| compound | symmetry | system | theory | d(Fe–O) for the 3 closest O atoms [Å] | harmonic iron–oxygen stretch constant for the 3 closest oxygen atoms [eV/Å²] | distance from Fe to each of its 4th through 6th closest O neighbors [Å] | bond-stretching force constant k between Fe and its 4th through 6th closest O atoms [eV/Å²] |
|---|---|---|---|---|---|---|---|
| ZnInGaO₄ | R3m, #160 | iron replacing indium, ordered model, neutral, 5 unpaired electrons | DFT-HSE06 | 2.07 | 1.6 | 2.10 | 0.8 |